Calculated properties

Formula  Symmetry  Case  Method  Result
Nb2Ti  Cmcm, no. 63  -1% isotropic strain within the (100) plane  SevenNet-l3i5 (machine-learned potential)  total energy per atom referenced to zero strain 1.174 meV atom⁻¹; avg. in-plane stress (+ = tension) -1.062 GPa
Ag5PO4F2  Amm2, no. 38  uniaxial [100] strain of +1.5%  r2SCAN  total energy per atom referenced to zero strain 0.627 meV atom⁻¹; stress along the uniaxial loading direction (positive for tension) 0.961 GPa
PtI2Br  C2/c  -2% biaxial strain in the (001) plane  MACE-MPA-0 (machine-learned potential)  total energy per atom referenced to zero strain 1.089 meV atom⁻¹; avg. in-plane stress (+ = tension) -0.276 GPa
AlLiCu4  C2/m, no. 12  uniaxial [001] strain of +2%  PET-OMat-S (machine-learned potential)  total energy per atom referenced to zero strain 1.121 meV atom⁻¹; stress along the uniaxial loading direction (positive for tension) 1.335 GPa
In4Te2SeS  R3m, no. 160  +2.25% isotropic strain within the (0001) plane  rVV10  total energy per atom referenced to zero strain 5.538 meV atom⁻¹; avg. in-plane stress (+ = tension) 1.145 GPa
PtZrSi  Pnma, no. 62  uniaxial [100] strain of +3.6%  MACE-MPA-0 (machine-learned potential)  total energy per atom referenced to zero strain 12.16 meV atom⁻¹; stress along the uniaxial loading direction (positive for tension) 6.356 GPa
YLaO3  R-3, no. 148  -0.75% isotropic strain within the (11-20) plane  r2SCAN  total energy per atom referenced to zero strain 0.981 meV atom⁻¹; avg. in-plane stress (+ = tension) -1.317 GPa
Ga2InAu2  P63/mmc, no. 194  uniaxial [0001] strain of +2%  CHGNet 0.3.0 (machine-learned potential)  total energy per atom referenced to zero strain 0.378 meV atom⁻¹; stress along the uniaxial loading direction (positive for tension) 0.211 GPa
TiCaF6  Fm-3m, no. 225  -1% isotropic strain within the (001) plane  PBEsol  total energy per atom referenced to zero strain 1.986 meV atom⁻¹; avg. in-plane stress (+ = tension) -1.864 GPa
ZnSnGePAs  P1  -2% biaxial strain in the (001) plane  PET-OMAD-S (machine-learned potential)  total energy per atom referenced to zero strain 6.180 meV atom⁻¹; avg. in-plane stress (+ = tension) -2.318 GPa
Sc6SeTe8  P3m1  +2% biaxial strain in the (0001) plane  r²SCAN+rVV10  total energy per atom referenced to zero strain 6.403 meV atom⁻¹; avg. in-plane stress (+ = tension) 1.753 GPa
TiNi5  Cmmm  -0.75% biaxial strain in the (001) plane  SevenNet-l3i5 (machine-learned potential)  total energy per atom referenced to zero strain 0.772 meV atom⁻¹; avg. in-plane stress (+ = tension) -1.479 GPa
NpOSe  P4/nmm, no. 129  uniaxial [100] strain of +2.4%  MACE-MPA-0 (machine-learned potential)  total energy per atom referenced to zero strain 3.738 meV atom⁻¹; stress along the uniaxial loading direction (positive for tension) 2.811 GPa
TaAs2  C2/m, no. 12  applied [010]–[001] shear of +1.5%  r2SCAN  total energy per atom referenced to zero strain 1.339 meV atom⁻¹; shear stress σs 1.588 GPa
CuPN2  I-42d  +1.6% biaxial strain in the (100) plane, other dimensions held  PET-OMat-S (machine-learned potential)  total energy per atom referenced to zero strain 6.824 meV atom⁻¹; avg. in-plane stress (+ = tension) 6.821 GPa
Sn4CdMgO6  Pm, no. 6  +2% isotropic strain within the (001) plane  r²SCAN+D3(BJ)  total energy per atom referenced to zero strain 1.929 meV atom⁻¹; avg. in-plane stress (+ = tension) 1.059 GPa